Computed values

r²SCAN predicts that RaTaAsO5 (space group Pnma) has a ΔE_f of -2.60 eV/atom.
r²SCAN predicts that MgIrSn (space group F4̄3m, No. 216) has a ΔE_f of -0.40 eV/atom.
r²SCAN gives IrGa₂ (space group Fm3̄m, No. 225) a ΔE_f of -0.43 eV/atom.
r²SCAN+rVV10 gives Zn₂GeS₄ (space group I4̄2m, No. 121) a ΔE_f of -0.72 eV/atom.
r²SCAN predicts that K₂ZnO₂ (space group Ibam, No. 72) has a ΔE_f of -1.49 eV/atom.
r²SCAN predicts that La₂ZrS₅ (space group Pnma, No. 62) has a ΔE_f of -2.30 eV/atom.
r²SCAN predicts that CaHf(BO₃)₂ (space group R3̄, No. 148) has a ΔE_f of -3.20 eV/atom.
HSE06+D3 predicts that chalcopyrite CdGeAs₂ (space group I4̄2d, No. 122) has a ΔE_f of -0.09 eV/atom. As measured, CdGeAs2 (I-42d) has a formation enthalpy of -64.8 kJ/mol.
r²SCAN gives LuNi₂Ga (space group Fm3̄m, No. 225) a ΔE_f of -0.46 eV/atom.
rev-vdW-DF2 gives ordered SnSe₀.₅S₀.₅ (space group P2₁/m, No. 11) a ΔE_f of -0.50 eV/atom.
r²SCAN+rVV10 gives BaAg4S3 (space group P1) a ΔE_f of -0.69 eV/atom.
r²SCAN+U gives NaMoSbO6 (space group Ima2) a ΔE_f of -1.87 eV/atom.
r²SCAN+rVV10 predicts that RbAcSbH (space group P4/nmm) has a ΔE_f of -0.77 eV/atom.
PBE predicts that SrRu₂Ge₂ (space group I4/mmm, No. 139) has a ΔE_f of -0.48 eV/atom.
PBE gives CaAc₃ (space group Pm3̄m, No. 221) a ΔE_f of 0.01 eV/atom.
r²SCAN gives Sm₅AgS₈ (space group I4̄, No. 82) a ΔE_f of -2.14 eV/atom.